sX-LDA run on Li2BeSiTe4 (space group P1), under biaxial strain of +4.5% in the (001) plane, other dimensions fixed finished: computed lowest direct bandgap = 0.995 eV
r²SCAN run on BiSnPS6 (space group R3) finished: unit-cell edge length a = 6.277 Å, lattice parameter c = 17.85 Å, mass density = 4.508 g/cc, average nearest-neighbour interatomic distance = 2.358 Å
r²SCAN run on NbWMoSe6 (space group Cm) finished: mean density of states in a window of roughly ±0.2 eV centred on E_F = 0.391 states/eV per atom
PET-OMAD-S (machine-learned potential) run on LiZrPd2 (space group P6_3/mmc) finished: bulk modulus B_0 = 120 GPa
HISS run on C6Al2Cl10N2S4 (space group P-1), at 4.5 GPa finished: computed lowest direct bandgap = 1.804 eV
r²SCAN run on Co4Ni4N (space group I4/mmm) finished: mean density of states in a window of roughly ±0.2 eV centred on E_F = 0.885 states/eV per atom, spin polarization near the Fermi level = -77.90 %, maximum site-projected spin moment = 1.704 Bohr magnetons
PET-MAD-S 1.6 (machine-learned potential) run on CSi4 (space group Imm2), under biaxial strain of +4.5% in the (001) plane, other dimensions fixed finished: energy difference ΔE with respect to the unstrained lattice = 47.35 meV per atom, half-trace of the in-plane stress tensor (compression negative) = 10.01 GPa
GAM run on Ba4Zr3O10 (space group I4/mmm), under 12 GPa finished: computed energy band gap = 3.41 eV